Simulation summary

CaNi2Si (P63/mmc), (10-10) surface, 3.4 Å film; PBE (remark: doubtful: it includes the strain energy of another functional's geometry); specific surface energy 1.7 J m-2
anatase hafnium dioxide(110) surface, 4.2 Å thick film; CHGNet 0.3.0 (machine-learned potential); specific surface energy 1.7 J m-2
GaAs (gallium(III) arsenide), (110) surface, 12.2 Å thick film; PBEsol (remark: doubtful: it includes the strain energy of another functional's geometry); specific surface energy 0.7 J m-2; vs experimental value: surface energy 0.86 J/m² (zinc-blende, (110) face)
L12 PtAu3(111) surface, 4.7 Å thick film; r2SCAN (remark: doubtful: it includes the strain energy of another functional's geometry); specific surface energy 1.1 J m-2
CsTlClI(110) surface (P4mm, no. 99), 3.5 Å thick film; PBE; specific surface energy 0.1 J m-2
Co-Cu compound CoCu2 (Fm-3m, no. 225), (111) surface, 16.0 Å thick film; MACE-MPA-0 (machine-learned potential) (remark: doubtful: the cells may differ in a second way, such as a distortion that only some of them made, so their differences needn't come from the stated change); specific surface energy 0.1 J m-2
thorium ruthenium germanide ThRu2Ge2 (I4/mmm, no. 139), (100) surface, 6.4 Å thick film; r²SCAN+D3(BJ)+SOC (remark: doubtful: it includes the strain energy of another functional's geometry); specific surface energy 2.3 J m-2
ruthenium nickel silicide RuNiSi2 (P2_1, no. 4), (001) surface, 4.6 Å thick film; MACE-MPA-0+D3(BJ) (machine-learned potential); specific surface energy 2.3 J m-2